Compound; Symmetry; Case; Functional; Result
W₂Hf₃C₅; R3̄m, #166; -; r2SCAN; "calculated density 13.87 g/cm3; average nearest-neighbor distance 2.245 Å; lattice parameter along the a axis 3.200 Å; lattice constant c 39.00 Å; mean bond length between the Hf site and its 6 nearest neighbours 2.292 Å"
CdSb4Te7; P-3m1; -; TPSS; calculated direct band gap 0.201 eV
La₂TiZnSb₂O₂; P4̄m2, #115; -; SevenNet-l3i5 (machine-learned potential); "elastic constant C44 17.41 GPa; Poisson's ratio νH in the Hill approximation 0.359; longitudinal sound velocity vl (polycrystalline) 3.728 km/s; transverse wave speed cT in a polycrystalline solid 1.748 km/s; elastic-constant Debye temperature TD 209.4 K"
Fe₅BGe₂; I4/mcm, #140; -; r2SCAN; V/N 11 A^3/atom
B2Al2AsSb3; Fmm2; -; PET-OMat-S (machine-learned potential); "arithmetic mean of the Voigt and Reuss shear moduli 40.20 GPa; aggregate Young's modulus Y (VRH) 101.3 GPa; Poisson's ratio νH in the Hill approximation 0.261; theoretical Vickers hardness (Hv, empirical model) 6.070 GPa; longitudinal sound velocity vl (polycrystalline) 5.122 km/s; transverse wave speed cT in a polycrystalline solid 2.914 km/s"
Ta₈In; I4/mmm, #139; -; mBEEF; density of electronic states g(E) within roughly 0.2 eV on either side of the Fermi level 1.023 states/eV per atom
Sc₂Zr₃Co₂; C2/m, #12; at 4.5 GPa; HSE06; density of electronic states g(E) within roughly 0.2 eV on either side of the Fermi level 0.809 states/eV per atom
SrPd2In; Pmma; -1% biaxial strain in the (001) plane; r2SCAN; V/N 23 A^3/atom